Calculated properties

According to one-shot HSE06 on r2SCAN+rVV10 orbitals and geometries, a free-standing (101) film of 6 cation layers cut from tetragonal (P42/nmc) ZrO2 (indexed on a 3.6 × 3.6 × 5.2 Å cell, bare, doped with 1 Hf for Zr per 45 Å² cell, dopants in the outermost cation layer) (remark: the same calculation in r2SCAN+rVV10 missed its lab check) has a segregation energy from the film's middle (negative if favorable) of 0.078 eV per Hf.